First-principles data

4-layer MoS$_2$ with AbA BaB AbA BaB stacking, stacking order: bottom → top, anions: uppercase by optB86b-vdW (remark: not checked against measurements) → a (constrained to the monolayer lattice constant a$_{ML}$) 3.161 Å, interlayer binding energy per van der Waals gap 25.33 meV Å⁻², electrostatic potential jump from the vacuum below to the vacuum above 0.0 mV, P_2D (out of plane, positive upward) 0.000 pC/m
one Ag atom on free-standing monolayer 1H-WSe2 with one W vacancy, at the transition state for passing through by r2SCAN+rVV10 → vertical displacement from the sheet midplane, upward positive -0.15 Å, net Bader charge of Ag 0.34 e, Hirshfeld-partitioned spin magnetization on Ag 0.04 μB, M$_{tot}$ 1 μB, closest Ag–Se distance 2.65 Å, closest Ag–W distance 3.20 Å
amorphous multicomponent oxide with In, Ga and Zn cations in a mole ratio of 4:1:1, O atom (bonded to 2 In, 1 Ga and 1 Zn at 1.85 to 2.43 Å), melt-quench model no. 3, without defects by r2SCAN (remark: such values missed their lab check; a learned potential made the glass) → nuclear quadrupole coupling constant C_Q of ¹⁷O 3.46 MHz, quadrupole asymmetry parameter η 0.55
a free-standing (101) film of 12 cation layers cut from polar orthorhombic (Pca21) ZrO2, polar axis c, with 1 × (OH⁻ added on the positive face and H⁺ added on the negative face) per 37 Å² cell by r2SCAN+rVV10 (remark: not checked against measurements) → effective coordination number CN_eff for cation plane 1, starting from the surface with positive polarization charge 5.2, effective coordination number CN_eff for cation plane 2, starting from the surface with positive polarization charge 6.7, effective coordination number CN_eff for cation plane 3, starting from the surface with positive polarization charge 6.8, effective coordination number CN_eff for cation plane 4, starting from the surface with positive polarization charge 6.7, effective coordination number CN_eff for cation plane 5, starting from the surface with positive polarization charge 6.8, effective coordination number CN_eff for cation plane 6, starting from the surface with positive polarization charge 6.8
clean Si-Co-Si trilayer-terminated CoSi$_2$(111), surface Co atom (bonded to 7 Si, and to Br of the adsorbate; 0.5 Å below the adsorbate-free surface's top heavy atom) beside adsorbed atomic Br, at a coverage of 0.91/nm² by PBEsol ΔSCF on r2SCAN+rVV10 geometries (remark: its lab check passed, but had no case like this) → binding energy offset of the cobalt 2p3/2 photoemission peak from the substrate's own peak -0.30 eV
pair of neutral Ne and Ni atoms in vacuum, lowest-energy state found, with respect to the isolated atoms by scalar-relativistic ωB97M-V (remark: not checked against measurements) → energy relative to the separated atoms at R = 1 Å 40.94 eV, energy relative to the separated atoms at R = 1.1 Å 24.49 eV, energy relative to the separated atoms at R = 1.2 Å 14.62 eV, energy relative to the separated atoms at R = 1.3 Å 8.817 eV, energy relative to the separated atoms at R = 1.4 Å 5.465 eV, energy relative to the separated atoms at R = 1.5 Å 3.488 eV
H-covered In$_{0.5}$Ga$_{0.5}$P(001)-2×2, reaction Zn(CH3)2(g) + H* → ZnCH3* + CH4(g) (exchange with a surface group; the molecule's C atom bonds to the surface group's H atom, and the rest of the molecule stays on the surface) at a surface P atom, one hydrogen bonded to each dimer, in-plane cell area 1.28 nm² by rev-vdW-DF2//r2SCAN+rVV10 (remark: not checked against measurements; one random arrangement of the alloy) → activation energy from the adsorbed state 0.93 eV, E$_{TS}$ relative to separated reactants 0.48 eV, ΔE‡_rev (adsorbed products) 1.65 eV, overall reaction barrier, maximum energy rise from any state to a subsequent state, including product desorption 0.93 eV
low quartz (SiO$_2$), defect pair of silicon-site magnesium and oxygen-site sulfur, net charge +2 e by r2SCAN (remark: such values missed their lab check) → Si 2p binding energy shift relative to defect-free bulk in the initial-state approximation (single atom 3.2 Å from the defect centre) 0.84 eV, mean initial-state O 1s binding energy shift of 2 atoms at 3.3 Å from the defect centre, relative to the pristine crystal 1.81 eV, O 1s binding energy shift relative to defect-free bulk in the initial-state approximation (single atom 3.7 Å from the defect centre) 2.75 eV, mean initial-state O 1s binding energy shift of 2 atoms at 3.8 Å from the defect centre, relative to the pristine crystal 1.94 eV, O 1s binding energy shift relative to defect-free bulk in the initial-state approximation (single atom 3.9 Å from the defect centre) 1.77 eV, O 1s binding energy shift relative to defect-free bulk in the initial-state approximation (single atom 4.1 Å from the defect centre) 2.75 eV
dissociative electron capture by gaseous Pt(OH)$_2$ to form the Pt(OH)⁻ anion and neutral OH by r2SCAN-D4//ωB97X-D3(BJ) (remark: not checked against measurements; a ground state's spin is unsure) → E$_{th}$ (thermochemical, 0 K) 1.93 eV
NO adsorbed on Al-terminated θ-CuAl2(001) by optB88-vdW//rev-vdW-DF2 (remark: the same calculation in rev-vdW-DF2 missed its lab check on binding energies; some starts fell apart, so it may be short-lived) → harmonic-oscillator adsorption free energy at 10 Pa, 200 °C -2.23 eV, harmonic-oscillator adsorption free energy at 10 Pa, 300 °C -1.98 eV, harmonic-oscillator adsorption free energy at 10 Pa, 400 °C -1.72 eV
gaseous Si2H6, p = 10 Pa, p(N$_2$) = 100 Pa by unimolecular rate theory on CCSD(T)//PBE0-D3(BJ) (remark: the same calculation in ωB97M-V missed its lab check on main-group rates) → log k upper limit (base 10, k in s⁻¹) for total one-step unimolecular decomposition at 100 °C -14.2, log k upper limit (base 10, k in s⁻¹) for total one-step unimolecular decomposition at 200 °C -8.0, log k upper limit (base 10, k in s⁻¹) for total one-step unimolecular decomposition at 300 °C -4.1, log k upper limit (base 10, k in s⁻¹) for total one-step unimolecular decomposition at 400 °C -1.5, temperature at which the maximum estimate of the total one-step unimolecular dissociation rate reaches 0.01 s⁻¹ 380 °C
WC-type TaN, r2SCAN-relaxed structure by PBEsol + Boltzmann transport with a constant mean free path (remark: the same calculation in r2SCAN missed its lab check; its Fermi surface is small, so slight doping could change this greatly) → effective carrier density derived from the magnitude of the averaged Hall coefficient at 295 K 0.0573 ×10²² cm⁻³, carrier Hall mobility normalised to a mean free path of 1 nm at 295 K 6.00 cm2/V·s
AlN(0001) with 3/4 ML NH$_2$ and 1/4 ML NH$_3$ on the top-layer Al atoms, reaction N-H* + MoOF4 → N-MoOF3* + HF, 1.00 nm² supercell by optB88-vdW//r2SCAN+rVV10 (remark: not checked against measurements; other bonds change too; the polar slab has an unscreened field) → reaction energy before product desorption, relative to the separated reactants -1.33 eV, ΔE$_r$ for non-interacting reactants going to non-interacting products -0.63 eV, gaseous product desorption energy 0.70 eV
adsorbate-free Si(100) with buckled Si-Si dimers in a p(2×2) arrangement, C atom (in CH3; bonded to 3 H, and to Si of the surface) of reacted Pt(MeCp)Me3 (split into C8H13Pt (on Si) and CH3 (on Si)), at a coverage of 0.85/nm² by PBEsol ΔSCF on r2SCAN+rVV10 geometries (remark: its lab check passed, but had no case like this; other products may be lower) → C 1s core ionization energy (relative to the vacuum level of the surface with no adsorbate, calibrated using one experimental peak) 289.06 eV
interstitial H in amorphous In-Ga-Zn-O with an In:Ga:Zn atomic ratio of 1:3:6, N = 154 atoms, sample 2 by DD-PBE0 (remark: a learned potential made the glass; not checked against measurements) → (+1/-1) transition level below the conduction band minimum (most stable site for each charge state, hydride only for charge -1) -0.18 eV, E$_{CBM}$ − ε(+1/-1), each charge state in its own ground-state site 0.04 eV
process CrCl(g) + e⁻ → Cr(g) + Cl⁺(g) + 2e⁻ by r2SCAN-D4//ωB97X-D3(BJ) (remark: not checked against measurements) → E$_{th}$ (thermochemical, 0 K) 16.87 eV